DFT results

At the r²SCAN+rVV10 level, C₁₆H₂₄Cl₂N₂O₄ [P-1] shows a nearest-neighbour bond length d(H–N) of 1.04 Å, a nearest-neighbour bond length d(C–H) of 1.09 Å, a nearest-neighbour bond length d(C–O) of 1.24 Å, a d_NN(C–C) of 1.39 Å and a nearest-neighbour bond length d(C–Cl) of 1.75 Å.

According to r²SCAN+U, MoLaCa₂O₆ [P2₁/c] has a nearest-neighbour bond length d(Mo–O) of 1.91 Å, a nearest-neighbour bond length d(Ca–O) of 2.30 Å and a nearest-neighbour bond length d(La–O) of 2.39 Å.

According to r²SCAN+U, NpKGeO₅ [C2/c] has a nearest-neighbour bond length d(Ge–O) of 1.76 Å, a nearest-neighbour bond length d(Np–O) of 2.07 Å and a nearest-neighbour bond length d(K–O) of 2.60 Å.

According to r2SCAN, Li2Cu5Si4O14 [P-1] has a nearest-neighbour bond length d(Si–O) of 1.60 Å, a nearest-neighbour bond length d(Cu–O) of 1.88 Å and a nearest-neighbour bond length d(Li–O) of 1.95 Å.

At the r2SCAN level, AgCu₄Dy [F-43m] shows a d_NN(Cu–Cu) of 2.48 Å, a nearest-neighbour bond length d(Cu–Ag) of 2.93 Å and a nearest-neighbour bond length d(Dy–Cu) of 2.93 Å.

At the r2SCAN level, Sc6C2O [C2/m] shows a nearest-neighbour bond length d(Sc–C) of 2.21 Å and a nearest-neighbour bond length d(Sc–O) of 2.25 Å.

At the r²SCAN+U level, TiFe₂Ba₃O₉ [P6₃mc] shows a nearest-neighbour bond length d(Ti–O) of 1.88 Å, a nearest-neighbour bond length d(Fe–O) of 1.89 Å and a nearest-neighbour bond length d(Ba–O) of 2.76 Å.

According to r²SCAN+rVV10, NpRbSe₂ [R-3m] has a nearest-neighbour bond length d(Np–Se) of 2.97 Å and a nearest-neighbour bond length d(Rb–Se) of 3.43 Å.

At the r²SCAN+rVV10 level, TlK₂TeS [P2₁/m] shows a nearest-neighbour bond length d(Tl–S) of 2.57 Å, a nearest-neighbour bond length d(Tl–Te) of 3.01 Å and a nearest-neighbour bond length d(K–S) of 3.07 Å.

At the r2SCAN level, AuRhFe₂ [I4/mmm] shows a nearest-neighbour bond length d(Fe–Au) of 2.69 Å and a nearest-neighbour bond length d(Fe–Rh) of 2.69 Å.

According to r2SCAN, Hf2Zr7 [P-62m] has a nearest-neighbour bond length d(Hf–Zr) of 2.97 Å and a d_NN(Zr–Zr) of 3.05 Å.

At the r2SCAN level, Ru₄MnV₃ [R-3m] shows a nearest-neighbour bond length d(V–Ru) of 2.50 Å and a nearest-neighbour bond length d(Mn–Ru) of 2.62 Å.